Task: estimate the PBEsol result for HfWO5 in Amm2.
Answer: energy of formation -2.64 eV/atom